Simulation summary

We ran DFT (r2SCAN) on NbO6RuSr2 in No. 225 and found that its formation energy from the elements is -2.73 eV/atom.
When CrN in No. 62 is calculated with DFT (LDA) (remark: doubtful: it includes the strain energy of another functional's geometry), the formation energy from the elements is -0.91 eV/atom. When CrN (Fm-3m) is measured, the formation enthalpy is -29.8 kcal/mol (298 K).
When Mo4TaTi in No. 216 is calculated with DFT (PBEsol), the formation energy from the elements is 0.02 eV/atom.
We ran DFT (r2SCAN) on Ag5Pd5Sn2 in No. 51 (SL with (m, n) = (2, 2)) and found that its formation energy from the elements is -0.20 eV/atom.